DFT results

We ran PBEsol on perovskite-type LaRh3B and found that its DOS within ~0.4 eV of EF is 0.579 states/eV per atom.

We ran rev-vdW-DF2 on a neutral C interstitial in Ti2NbCN2 (I4/mmm) (30-atom cell) and found that its DOS within ~0.4 eV of EF is 0.357 states/eV per atom.

We ran r2SCAN on Co6 Cr1 Ge3 Mn2 (C2/m, monoclinic) and found that its DOS within ~0.4 eV of EF is 0.463 states/eV per atom, its spin polarisation of the electronic states near the Fermi level is 61.94 % and its highest spin moment of any atom is 3.129 Bohr magnetons.

When D019 Ti3In is calculated with HSE12s, the DOS within ~0.4 eV of EF is 0.754 states/eV per atom.

We ran rMS-RPBEl on HfV8Mo3 (P3m1) and found that its DOS within ~0.4 eV of EF is 0.805 states/eV per atom.

When Cd substituting for Al (Cd_Al) (12-fold site) in Al5 Rh1 Y1 (P4/mmm, tetragonal) (10% Cd) is calculated with r²SCAN+SOC, the DOS within ~0.4 eV of EF is 0.264 states/eV per atom.

When Mg5Ta3N8 (R-3m) is calculated with r²SCAN+rVV10, the DOS within ~0.4 eV of EF is 0.152 states/eV per atom.

When neutral Ca on the Ag site (Ca_Ag) (next to 5 Ag, 3 Ca and 4 Zn) in Ag5 Ca2 Zn5 (Pmmm, orthorhombic) (24-atom cell) is calculated with r²SCAN+rVV10, the DOS within ~0.4 eV of EF is 0.404 states/eV per atom.

We ran LDA on B5 C1 Mo10 (F222, orthorhombic) (far pair) and found that its DOS within ~0.4 eV of EF is 0.550 states/eV per atom.

When HfTaNb4N6 (P-6m2) is calculated with r²SCAN+SOC, the DOS within ~0.4 eV of EF is 0.230 states/eV per atom.

We ran LDA+SOC on CoNiCu2 (P-6m2) and found that its DOS within ~0.4 eV of EF is 1.121 states/eV per atom, its highest spin moment of any atom is 1.504 Bohr magnetons and its largest magnitude of the atomic orbital moment μL is 0.063 Bohr magnetons.

We ran r2SCAN on Fe9 La1 Nb2 (C2/m, monoclinic) and found that its DOS within ~0.4 eV of EF is 0.779 states/eV per atom, its spin polarisation of the electronic states near the Fermi level is -9.16 % and its highest spin moment of any atom is 2.720 Bohr magnetons.

We ran HSEsol on Ni3AuPb6 (C2/m) and found that its DOS within ~0.4 eV of EF is 0.392 states/eV per atom.

When neutral La on the Ga site (La_Ga) in Ga2 La5 Sn1 (I4/mcm, tetragonal) (32-atom cell) is calculated with HSE06, the DOS within ~0.4 eV of EF is 0.744 states/eV per atom.

When Ti substituting for Hf (Ti_Hf) in Co1 Ge2 Hf1 (P4/nmm, tetragonal) (1 in 8) is calculated with r2SCAN, the DOS within ~0.4 eV of EF is 0.484 states/eV per atom.

We ran OFR2 on Nb substituting for Ta (Nb_Ta) in Al1 Pt9 Ta2 (P4/mmm, tetragonal) (1 in 4) and found that its DOS within ~0.4 eV of EF is 0.649 states/eV per atom.

We ran r2SCAN on a neutral W vacancy (V_W) in Al2 Mo3 W3 (R32, rhombohedral) (32-atom cell) and found that its DOS within ~0.4 eV of EF is 0.494 states/eV per atom.

When Cu4 Pd1 Ta1 (F-43m, cubic) is calculated with r2SCAN, the DOS within ~0.4 eV of EF is 0.448 states/eV per atom.

When Hf1 Rh1 Sn1 (P-62c, hexagonal) is calculated with SCAN, the DOS within ~0.4 eV of EF is 0.314 states/eV per atom.

We ran HSE06 on Sr substituting for Mg (Sr_Mg) in Co2 Mg1 P2 (I4/mmm, tetragonal) (1 in 5) and found that its DOS within ~0.4 eV of EF is 0.274 states/eV per atom, its spin polarisation of the electronic states near the Fermi level is 17.56 %, its net spin magnetic moment per cell is 6.822 Bohr magnetons and its highest spin moment of any atom is 0.833 Bohr magnetons.

We ran r2SCAN on LaIn2S4 (Cmmm) and found that its DOS within ~0.4 eV of EF is 0.151 states/eV per atom.

When Ba3 Nb2 O9 Ti1 (P-3m1, trigonal) is calculated with r2SCAN, the DOS within ~0.4 eV of EF is 0.248 states/eV per atom.

When Ag1 Ga4 La2 Zn3 (P-4m2, tetragonal) is calculated with PBEsol, the DOS within ~0.4 eV of EF is 0.368 states/eV per atom.

When Ga substituting for Pt (Ga_Pt) in Pd3 Pt1 (P-6m2, hexagonal) (1 in 9) is calculated with HSE06, the DOS within ~0.4 eV of EF is 1.170 states/eV per atom.